Calculated properties

Formula, Space group, System, Theory, Result
OsSi, Pm3̄m, "free-standing [111] NW (diameter 0.56 nm), 10 atoms per repeat, as Os5Si5", r2SCAN, N_broken/N_bulk for bonds no longer than 3.05 Å in the ideal cut 46 %; fraction of atoms with CN < CN_bulk in the ideal bulk-truncated structure 100 %
HfN, Fm3̄m, "free-standing [110] NW (diameter 0.43 nm), 4 atoms per repeat, as Hf2N2", r2SCAN, N_broken/N_bulk for bonds no longer than 2.7 Å in the ideal cut 50 %; fraction of atoms with CN < CN_bulk in the ideal bulk-truncated structure 100 %
ScAl, Pm-3m, "free-standing 1.08 nm diameter [100] nanowire, 16 atoms per repeat, as Al8Sc8", r2SCAN, N_broken/N_bulk for bonds no longer than 3.51 Å in the ideal cut 27 %; fraction of atoms with CN < CN_bulk in the ideal bulk-truncated structure 75 %